We ran DFT-PBEsol on ordered Sn$_{0.25}$Si$_{0.25}$Ge$_{0.5}$ (I$\bar{4}$2d) and found that its cell parameter a is 5.831 Å, its c lattice constant is 11.57 Å, its crystal density is 4.929 g/cm^3, its ⟨d$_{NN}$⟩ is 2.468 Å, its shortest Si–X distance (X in the first shell) is 2.413 Å and its maximum first-shell bond length around silicon is 2.413 Å.
We ran DFT-PBE on CoNi3GeSi3 (Pm) (+6.75% shear strain between [100] and [010]) and found that its density of states within about 0.2 eV of the Fermi energy is 0.279 states/eV per atom.
We ran DFT-PBE on Ni$_6$PtFe (P4/mmm) (+0.75% uniaxial strain along [001]) and found that its density of states within about 0.2 eV of the Fermi energy is 1.265 states/eV per atom, its electron spin polarization in an energy window around E$_F$ is -67.62 %, its largest local spin magnetic moment μ$_{spin}$ is 2.876 μB, its strain energy per atom is 0.303 meV atom⁻¹ and its uniaxial stress (tension positive) is 1.188 GPa.
We ran DFT-PBEsol on Ga$_3$AsSb$_2$ (I$\bar{4}$m2) (-3% biaxial strain in the (001) plane) and found that its cell parameter a is 4.100 Å, its c lattice constant is 18.32 Å, its crystal density is 5.691 g/cm^3, its ⟨d$_{NN}$⟩ is 2.536 Å, its shortest Ga–X distance (X in the first shell) is 2.476 Å and its maximum first-shell bond length around gallium is 2.600 Å.
We ran EAM (force field) on Mo$_2$TaTi (Imm2) and found that its average volume per atom is 16.6 Å3/atom.
When ordered Hf$_{0.5}$Zr$_{0.5}$N (C2/m) is calculated with MACE-MPA-0 (machine-learned potential), the VRH shear modulus G is 129.9 GPa, the Young's modulus (Voigt–Reuss–Hill average) is 334.5 GPa, the ν$_H$ is 0.288, the longitudinal sound velocity v$_l$ (polycrystalline) is 6.493 km s⁻¹, the v$_t$ (polycrystal) is 3.543 km s⁻¹ and the θ$_D$ from elastic constants is 514.6 K.
We ran DFT-PBEsol on Zn$_2$HgCdS$_4$ (P1) (Cm order with 46% unlike pairs) and found that its cell parameter a is 3.949 Å, its lattice parameter b is 6.831 Å, its c lattice constant is 6.927 Å, its crystal density is 5.383 g/cm^3 and its ⟨d$_{NN}$⟩ is 2.373 Å.
We ran DFT-PBE on InBiS$_2$Te (Imm2) and found that its crystal density is 4.362 g/cm^3, its ⟨d$_{NN}$⟩ is 2.642 Å, its cell parameter a is 7.643 Å, its lattice parameter b is 8.055 Å, its c lattice constant is 12.75 Å and its ⟨d$_{NN}$⟩ (Bi site, 4-fold coordination) is 2.833 Å.
When Sn$_2$Si$_4$C$_5$Ge (P3m1) (+1.2% biaxial strain in the (10-10) plane) is calculated with DFT-r2SCAN, the c lattice constant is 17.11 Å, the crystal density is 4.772 g/cm^3, the ⟨d$_{NN}$⟩ is 1.989 Å, the shortest C–X distance (X in the first shell) is 1.871 Å, the maximum first-shell bond length around carbon is 2.238 Å and the strain perpendicular to the (10$\bar{1}$0) plane is -0.567 %.
When GeSi$_5$C$_6$ (P3m1) is calculated with DFT-PBEsol, the average volume per atom is 10.7 Å3/atom.
We ran DFT-PBE on TiO$_2$ (Pnma) and found that its crystal density is 2.599 g/cm^3, its ⟨d$_{NN}$⟩ is 1.841 Å, its cell parameter a is 5.979 Å, its lattice parameter b is 3.771 Å, its c lattice constant is 9.052 Å and its shortest distance between titanium and a neighbouring atom is 1.784 Å. In the lab, TiO2 (tetragonal) shows a density of 4.23 g/cm³ (298 K).
We ran rev-vdW-DF2 on SbBN$_2$ (P$\bar{6}$m2) (on the lattice of AlBN2) and found that its ⟨d$_{NN}$⟩ is 1.660 Å and its ⟨d$_{NN}$⟩ (Sb site, 3-fold coordination) is 1.660 Å.
We ran DFT-r2SCAN on RuLaBa$_2$S$_6$ (R$\bar{3}$) (at 1.5 GPa) and found that its total magnetic moment per atom is 0.30 μB/atom.
When InBNP (P3m1) is calculated with DFT (LDA), the lowest zone-centre optic mode frequency (negative when imaginary) is 36.14 cm⁻¹.
We ran SevenNet-0 (machine-learned potential) on Sn$_3$GeSi$_2$N$_8$ (Pm) and found that its θ$_D$ from elastic constants is 413.7 K.
We ran DFT-PBEsol on PbCdSnTe3 (Cm) (+4.5% uniaxial strain along [100]) and found that its strain energy per atom is 11.03 meV atom⁻¹ and its uniaxial stress (tension positive) is 1.954 GPa.